We ran r2SCAN+U shifted to the HSE06 gap on Mn2ScO4 (Imma) and found that its refractive index n (λ → ∞) is 2.13, its electronic contribution to the dielectric constant is 4.53, its refractive index at 589 nm is 2.33, its long-wavelength birefringence is 0.176, its Δn at 589 nm is 0.122 and its direct absorption edge (α = 1 μm⁻¹) is 2.36 eV.
We ran r2SCAN shifted to the HSE06 gap on Rb3NbF7 (Cm) and found that its refractive index n (λ → ∞) is 1.45, its electronic contribution to the dielectric constant is 2.12, its refractive index at 589 nm is 1.47, its long-wavelength birefringence is 0.007, its Δn at 589 nm is 0.011 and its direct absorption edge (α = 1 μm⁻¹) is 4.66 eV.